DFT results

| compound | symmetry | system | theory | remark | result |
|---|---|---|---|---|---|
| BiSbS$_3$ | Pnma | sulfur vacancy, 4c site (0.32, 0.25, 0.21) | HSE06 | further charges may be stable | (0/2+) charge transition level above the VBM 1.17 eV; (0/2+) charge transition level below the CBM 0.69 eV |
| strontium manganese antimonide SrMnSb$_2$ | P4/nmm | (001) face, 2 Sb termination above Sr | r2SCAN+rVV10 | - | WF 5.25 eV |
| ordered Sr$_{0.5}$Ca$_{0.5}$O(10$\bar{1}$7) surface | R$\bar{3}$m | a half layer of Ca termination above O, from the bulk band edges | HSE06 | - | E$_{vac}$ − E$_{CBM}$ -0.68 eV |
| aluminum tungsten oxide AlWO$_4$ | C2/m | (20$\bar{1}$) face, O termination above O and Al, from the bulk band edges | r2SCAN+U | - | ionization potential (IP) 7.44 eV |
| gadolinium ruthenium germanide GdRu$_2$Ge$_2$ | I4/mmm | (103) face, Ru termination above Ge | r²SCAN | - | μ$_{loc}$ (topmost Gd atoms) 7.07 Bohr magnetons |
| lanthanum yttrium nickel phosphide LaYNi$_2$P$_2$ | P$\bar{3}$m1 | (10$\bar{1}$0) face, Ni (out of NiP) termination above P (out of NiP) and LaY | r²SCAN | - | surface energy 1.50 J/m2 |
| copper mercury tin sulfide Cu$_2$HgSnS$_4$ | I$\bar{4}$2m | hydrogen interstitial, optimal growth conditions for forming the defect | r2SCAN with HSE06 band edges | - | E$_{form}$ (E$_F$ at midgap) 1.15 eV |
| ordered Zr$_{0.5}$Ti$_{0.5}$N | P4/mmm | dilute Si solute | r²SCAN | it replaces Zr; with a chemical potential of -2.88 eV for the replaced atom | ΔH$_{sol}$ (elemental solute reference) 1.16 eV |
| BiSb$_3$Se$_6$ | P2$_1$/m | antimony vacancy, Wyckoff site 2e at 0.59, 0.25, 0.64, growth conditions giving the lowest defect formation energy | r2SCAN+rVV10 with HSE06 band edges | - | E$_{form}$ at the VBM (q = +3) 1.02 eV; E$_{form}$ at the VBM (q = +2) 0.85 eV; E$_{form}$ at the VBM (q = +1) 0.67 eV; E$_{form}$ at the VBM (q = -1) 1.13 eV; E$_{form}$ at the VBM (q = -3) 1.36 eV |
| CdSiP2 | I-42d | interstitial Si | HSE06 | further charges may be stable | (3+/4+) charge transition level above the VBM 0.09 eV; (3+/4+) charge transition level below the CBM 1.92 eV; (2+/3+) charge transition level above the VBM 0.28 eV; (2+/3+) charge transition level below the CBM 1.73 eV; (0/2+) charge transition level above the VBM 1.05 eV; (0/2+) charge transition level below the CBM 0.96 eV |
| B-Nb$_2$O$_5$ | - | oxygen vacancy, 8f site at (0.11, 0.45, 0.97) | HSE06 | further charges may be stable | zero-phonon transition energy for hole capture by the q = +1 defect 3.46 eV; structural relaxation energy after a defect of charge +1 captures a hole 0.99 eV; mean energy of the phonons coupled to hole capture by a centre of charge +1 81 meV; lower bound on the Huang–Rhys factor S for hole capture in charge state +1 12.3; classical nonradiative hole-trapping barrier (defect charge +1 before capture) 1.54 eV; emission maximum assuming radiative hole capture by a center of charge +1 2.47 eV |
| potassium gold tin sulfide K$_2$Au$_2$SnS$_4$ | P$\bar{1}$ | hydrogen interstitial, optimal growth conditions for forming the defect | r2SCAN+rVV10 with HSE06 band edges | further charges may be stable | E$_{form}$ (E$_F$ at midgap) 1.38 eV |
| Mg2GeO4 | Fd-3m | interstitial O | r2SCAN with HSE06 band edges | further charges may be stable | (0/+) charge transition level above the VBM 1.32 eV; (0/+) charge transition level below the CBM 3.90 eV; (2−/0) charge transition level above the VBM 4.25 eV; (2−/0) charge transition level below the CBM 0.98 eV |
| copper cadmium gallium sulfide CuCdGaS$_3$ | Cm | copper on the gallium site | r2SCAN with HSE06 band edges | further charges may be stable | (−/0) charge transition level above the VBM 0.41 eV; (−/0) charge transition level below the CBM 1.01 eV; (2−/−) charge transition level above the VBM 1.17 eV; (2−/−) charge transition level below the CBM 0.25 eV |
| hexagonal MnInO$_3$ | P6$_3$cm | neutral manganese vacancy, μ_Mn at the Mn-rich limit | r2SCAN+U | - | change in total magnetic moment 1 Bohr magnetons |
| antifluorite Na$_2$S | - | interstitial sodium, optimal growth conditions for forming the defect | r2SCAN with HSE06 band edges | - | E$_{form}$ (E$_F$ at midgap) -0.54 eV |
| mercury lead phosphide HgPbP$_{14}$ | Pnma | selenium atom occupying a phosphorus lattice site, 8d (0.14, 0.05, 0.14), at the defect's most favourable chemical potentials | r2SCAN with HSE06 band edges | further charges may be stable | E$_{form}$ (E$_F$ at midgap) 0.76 eV |
| Sr$_2$VO(PO$_4$)$_2$(10$\bar{1}$) surface | Cc | 2 O termination above 2 O and Sr$_2$VOP$_2$, from the bulk band edges | HSE06 | - | E$_{vac}$ − E$_{CBM}$ 3.88 eV |
| rubidium gold oxide Rb$_7$Au$_5$O$_2$ | Immm | (100) face, Rb$_7$Au$_5$O$_2$ termination above Rb$_7$Au$_5$O$_2$ | r²SCAN | - | surface energy 0.19 J/m2 |
| wurtzite AlN | P63mc | B on Al's site next to Zr on Al's site | HSE06 | - | E$_{bind}$ (energy cost of separating the pair) for Fermi level at the valence band maximum -0.15 eV; E$_{bind}$ (energy cost of separating the pair) for Fermi level in the middle of the gap 0.17 eV; E$_{bind}$ (energy cost of separating the pair) for neutral defects 0.44 eV |
| barium zirconium nitride Ba$_4$ZrN$_4$ | P$\bar{1}$ | ($\bar{1}$13) face, BaN termination above Ba$_2$ZrN$_2$, BaN and BaN, from the bulk band edges | r²SCAN | - | E$_{vac}$ − E$_{CBM}$ 0.70 eV |
| MgO | Fm-3m | Al on Mg's site next to Ga on Mg's site | PBE0 | - | (0/2+) charge transition level above the VBM 5.68 eV |
| Ba(ClO$_4$)$_2$·3H$_2$O(0001) surface | P6$_3$/m | O$_3$H$_6$ termination above O, from the bulk band edges | r²SCAN | - | E$_{vac}$ − E$_{CBM}$ 1.24 eV |
| ordered ScTe$_{0.75}$Se$_{0.25}$(010) surface | Cmmm | Sc termination above 2 Te and, on the other side, Sc$_2$TeSe termination above Sc | r²SCAN | - | surface energy γ̄ (mean of top and bottom surfaces) 0.39 J/m2; mean direction-averaged surface stress (tensile positive) 2.1 N/m |